gas-phase dissociative ionization e⁻ + Cu(dmae)2 → Cu(dmae) + dmae⁺ (rearranged) + 2 e⁻, dmae: 2-dimethylaminoethoxo | ωB97M-V//ωB97X-D3(BJ) (remark: not checked against measurements) | 0 K thermochemical limit for the reaction: 8.34 eV
gas-phase ion-pair formation e⁻ + Ti(CH2tBu)Cl3 → TiCl3⁻ + CH2tBu⁺ (rearranged) + e⁻ | PBE0-D3(BJ)//ωB97X-D3(BJ) (remark: not checked against measurements) | 0 K thermochemical limit for the reaction: 6.47 eV